According to PBEsol on HSE06 geometries, the (B_Si + In_Si) complex in silicon (Si) (charge -1, spin 1/2, about C3v symmetry, nucleus: Si with 4 Si at 2.36 Å, 6.33 Å from the atom with the most spin, mean of 3 alike) (remark: the isotropic part lacks core polarization) has an isotropic ²⁹Si hyperfine coupling a of -2.28 MHz and an axial ²⁹Si hyperfine coupling b (A∥ = a + 2b) of -1.54 MHz.